DFT results

We ran DFT-PBEsol on N substituting for O (site 1 of 4) in CdZnSnO4 (space group Pmc21) (12.5% N) and found that its largest atomic spin magnetic moment is 0.714 Bohr magnetons.

When a (110) slab of nickel disilicide (NiSi$_2$) (space group Fm$\bar{3}$m) (thickness t = 3.8 Å) is calculated with revPBE (remark: doubtful), the density of states within about 0.2 eV of the Fermi energy is 0.274 states/eV per atom.

We ran r2SCAN+D3(BJ)-ATM on a (10$\bar{1}$0) slab of Pt$_2$Al$_3$ (space group P$\bar{3}$m1) (thickness t = 7.3 Å) and found that its E$_{vac}$ − E$_F$ is 4.75 eV.

When a (11$\bar{2}$0) slab of CaEu (space group P$\bar{6}$m2) (thickness t = 11.7 Å) is calculated with DFT-r2SCAN, the largest atomic spin magnetic moment is 7.361 Bohr magnetons.